Computed values

Within r2SCAN-D4//ωB97X-D3(BJ), the gas-phase ion-pair formation e⁻ + SiH3(SiMe3) → SiH2(SiMe3)⁺ + H⁻ + e⁻ (remark: not checked against measurements) is found to have a 0 K thermochemical threshold energy of 10.12 eV.
Within ωB97M-V//ωB97X-D3(BJ), the gas-phase dissociative ionization e⁻ + InMe3(CO) → InMe3 + CO⁺ + 2 e⁻ (remark: not checked against measurements) is found to have a 0 K thermochemical threshold energy of 14.38 eV.
the gas-phase dissociative ionization e⁻ + SiH3(Me-amd) → SiH3 + Me-amd⁺ (rearranged) + 2 e⁻ (Me-amd: N,N'-dimethylacetamidinato) was studied in B2GP-PLYP-D3(BJ)//ωB97X-D3(BJ) (remark: not checked against measurements), where its 0 K thermochemical threshold energy equals 12.08 eV.
the gas-phase EI fragmentation pathway HOCO + e⁻ → [CO]⁺ + OH + 2e⁻ (parent molecule: hydroxyformyl radical) was studied in r2SCAN-D4//ωB97X-D3(BJ) (remark: not checked against measurements), where its 0 K thermochemical threshold energy equals 15.25 eV.